DFT results

single H atom trapped in an O vacancy in low-density amorphous InGaZnO4 (5.53 g cm⁻³) by HSE06 (remark: a learned potential made the glass; not checked against measurements; leaves out levels buried in the valence band; some of its traps are shallow in r2SCAN, and may ionise in a larger cell) => site-to-site standard deviation of the filled Kohn-Sham defect level, q = -1 0.40 eV